formula & space group & case & observed & functional & E$_f$ [eV atom⁻¹] \\
\hline
Li$_4$Ag$_2$F$_{11}$ & P1, no. 1 & - & - & r²SCAN & -2.04 \\
FeNi$_2$Pt & P4/mmm, no. 123 & - & - & r²SCAN+rVV10 & -0.17 \\
Sn3Ge2As2Te5 & Cm & - & - & rev-vdW-DF2 & -0.13 \\
MnRh$_2$Se$_4$ & Cm, no. 8 & - & - & r²SCAN+rVV10 & -0.59 \\
K$_3$NiF$_6$ & P4/m, no. 83 & - & - & r²SCAN+U & -2.63 \\
Li$_4$Mn$_2$P$_3$ & C222, no. 21 & - & - & r²SCAN & -0.73 \\
BaFe(CO$_3$)$_2$ & R$\bar{3}$, no. 148 & - & - & r²SCAN & -1.93 \\
MnTcBr6 & Imm2 & - & - & r²SCAN+U+rVV10 & -0.78 \\
ThIn3 & Pm-3m & - & - & r²SCAN & -0.45 \\
NaRhSnO$_4$ & Imma, no. 74 & - & - & r²SCAN & -1.55 \\
LiSrGaAs2 & P2/m & - & - & r²SCAN & -0.95 \\
TiTaOs$_2$ & Pmma, no. 51 & - & - & GGA-PBE & -0.47 \\
Sm4ThCo2B6 & R-3m & - & - & r²SCAN & -0.47 \\
LiMgP & P63mc & - & - & r²SCAN & -0.80 \\
MnMoO$_4$F$_2$ & P1, no. 1 & - & - & r²SCAN+U & -2.05 \\
Nb$_3$BeGa & Pmc2$_1$, no. 26 & - & - & r²SCAN & -0.33 \\
CuTi2TaS6 & P-31m & - & - & r²SCAN+rVV10 & -1.27 \\
K$_2$TlSb & Fm$\bar{3}$m, no. 225 & - & - & r²SCAN+rVV10 & -0.35 \\
CuMnSeI & Pmm2 & - & - & r²SCAN+rVV10 & -0.49 \\
Yb$_2$Zn$_3$Ge$_3$ & C2/m, no. 12 & - & - & r²SCAN & -0.54 \\
K2Na3LiBi2 & Pn-3m & - & - & GGA-PBE & -0.40 \\
K$_4$V$_7$SbO$_{20}$ & Pc, no. 7 & - & - & r²SCAN+U & -2.37 \\
TlZrTe$_2$ & P6$_3$/mmc, no. 194 & - & - & r²SCAN & -0.78 \\
YCrB$_4$ & Cmmm, no. 65 & - & - & GGA-PBE & -0.67 \\
BaC$_2$O$_4$F$_2$ & Ccce, no. 68 & - & - & r²SCAN & -2.16 \\
La3Pb & Pm-3m & - & - & r²SCAN & -0.49 \\
Pb$_2$MgF$_6$ & R3, no. 146 & - & - & r²SCAN+rVV10 & -2.93 \\
AcOBr & P4/nmm & - & - & r²SCAN & -3.31 \\
CeB4 & P4/mbm & no spin & - & r²SCAN & -0.67 \\
PbF2 & P31m & - & PbF2 (phase not stated): formation enthalpy = -158.5 kcal/mol, or -2.291 eV/atom (single crystal, 298 K) & HSE06 & -2.35 \\
BaPd2Si2 & I4/mmm & - & - & r²SCAN & -0.68 \\
TlTiNbO5 & P21/m & - & - & r²SCAN+rVV10 & -2.72 \\